Calculated properties

## KNdSiS4 (space group P21)
r²SCAN results
powder SHG coefficient: 1.75 pm/V
d_max for E(2ω) ∥ E(ω): 2.77 pm/V
Miller's delta: 0.045 pm/V

## Mg3MoO6 (space group R-3)
r²SCAN results
average phonon frequency of the Mg atoms: 303 cm⁻¹
average phonon frequency of the Mo atoms: 258 cm⁻¹
average phonon frequency of the O atoms: 442 cm⁻¹

## glaserite-type K3HoV2O8, negative charge carriers (e⁻)
HSE06 results
S (600 K, doping 1e+18 cm⁻³): -709 μV K⁻¹
S (600 K, doping 1e+19 cm⁻³): -511 μV K⁻¹
S (600 K, doping 1e+20 cm⁻³): -316 μV K⁻¹
S (600 K, doping 1e+21 cm⁻³): -140 μV K⁻¹

## TiAs2O7 (space group P21/c)
r²SCAN results
constant-volume specific heat (Cv, 298 K): 0.568 J g⁻¹ K⁻¹